RhSbU [F-43m]
functional: LDA
net magnetic moment: 0.67 μB/atom

AlMg2Pd [P4/mmm]
functional: GGA-PBEsol
volume: 16.7 Å³/atom

MnScSn [Pnma]
functional: r²SCAN
density of states within about 0.4 eV of the Fermi level: 0.679 states/eV per atom
largest spin moment on one atom: 3.659 μB

WZn2Zr5 [I4/mmm], -1% biaxial strain in the (110) plane
functional: r²SCAN
density of states within about 0.2 eV of the Fermi level: 1.059 states/eV per atom
energy relative to the unstrained cell: -0.015 meV/atom
mean in-plane stress, positive in tension: -0.131 GPa

In3GaBi4 [R-3m]
functional: MACE-MPA-0 (machine-learned potential)
volume: 30.1 Å³/atom

As5Bi3Te6 [Pm], +1% biaxial strain in the (001) plane
functional: r²SCAN
calculated band gap: 0.00 eV

NiRu2W [P4/mmm]
functional: MACE-MPA-0 (machine-learned potential)
bulk modulus: 317 GPa

La3B2C2N2 [C2/m], -1% biaxial strain in the (100) plane
functional: CHGNet 0.3.0 (machine-learned potential)
energy relative to the unstrained cell: 1.198 meV/atom
mean in-plane stress, positive in tension: -1.132 GPa